DFT results

r²SCAN predicts that a (101)-oriented surface of anticotunnite lithium oxide (outermost layer Li2O, subsurface Li, from the bulk band edges) (remark: The electron affinity lies outside the usual range, so it may be wrong) has an E_vac − E_CBM of -3.92 eV.

r²SCAN predicts that the (102) surface of Al2AsP (I-42d) (ending in Al2AsP over Al2AsP) has a specific surface energy of 0.94 J/m^2.

r2SCAN with HSE06 band edges gives interstitial H in HfNb3O6 (R-3) (in the growth that favours it most) a defect formation energy ΔH_D,q (q = +1, E_F = E_V) of -0.49 eV.

r2SCAN+U gives NiIrO4 (Cmmm) a magnetization M of 0.00 Bohr magnetons per atom.

r2SCAN with HSE06 band edges predicts that a Cd vacancy in HgCd2O3 (R-3m) (remark: further charges may be stable) has a zero-phonon transition energy for electron capture by the q = +2 defect of 0.72 eV, a relaxation energy for electron capture in charge state +2 of 0.80 eV, an avg. phonon energy (e⁻ capture at q = +2) of 42 meV, a lower bound to the Huang-Rhys S factor for electron capture at a centre in charge state +2 of 19.0 and a classical activation energy for non-radiative electron capture by a centre of charge +2 of 0.00 eV.

r²SCAN gives a (10-11)-oriented surface of Ba7Al13 (P-3m1) (outermost layer Ba, subsurface Al and, on the other side, outermost layer Ba, subsurface Ba and Al) a surface energy averaged over both terminations of 0.63 J/m^2 and a mean tensile surface stress averaged over in-plane directions of 0.6 N/m.

HSE06 predicts that KSnH (P2_1/m) has a calculated E_g (1L) of 1.12 eV.

HSE06 predicts that MnMoSe4 (Cm) has a calculated E_g (1L) of 0.25 eV.

r2SCAN+rVV10 with HSE06 band edges predicts that a Cd vacancy in MgCd4Te5 (I-4m2) (site 4e at 0 0 0.2, in the growth that favours it most) (remark: further charges may be stable) has a defect formation energy ΔH_D,q (q = +2, E_F = E_V) of 1.66 eV, a defect formation energy ΔH_D,q (q = 0, E_F = E_V) of 2.06 eV, a defect formation energy ΔH_D,q (q = -1, E_F = E_V) of 2.36 eV and a defect formation energy ΔH_D,q (q = -2, E_F = E_V) of 3.06 eV.

r2SCAN+rVV10 with HSE06 band edges predicts that Sb on the Cu site in chalcostibite copper antimony disulfide (in the growth that favours it most) (remark: further charges may be stable) has an E_form (E_F at midgap) of 2.22 eV.

r2SCAN with HSE06 band edges predicts that an O vacancy in Ge3SiO8 (P3_221) (site 6c at 0.19 0.55 0.92) (remark: further charges may be stable) has an E(2+/0) - E_VBM of 2.15 eV, an E_CBM - E(2+/0) of 3.70 eV, an E(0/-) - E_VBM of 5.42 eV and an E_CBM - E(0/-) of 0.43 eV.

r2SCAN with HSE06 band edges gives an O self-interstitial in Sr2CoTaO6 (Fm-3m) (remark: further charges may be stable) an E(0/-) - E_VBM of 2.99 eV, an E_CBM - E(0/-) of 0.99 eV, an E(-/2-) - E_VBM of 3.21 eV and an E_CBM - E(-/2-) of 0.77 eV.